With PET-MAD-S 1.6 (machine-learned potential), we obtain for ZrSe2 (space group P4_2/nmc) a volume per atom of 24.5 A^3/atom.
With PBEsol, we obtain for Li2SbAsO6 (space group R-3) (R-3 ordering, 100% unlike pairs) a volume per atom of 10.6 A^3/atom.
Calculations on NiPdCu2In2 (space group P-6m2) with PBE yield a volume per atom of 15.8 A^3/atom.
With PET-MAD-S 1.6 (machine-learned potential), we obtain for B2AlP2As (space group P3m1) (-1.2% [0001] uniaxial strain) a volume per atom of 15.0 A^3/atom.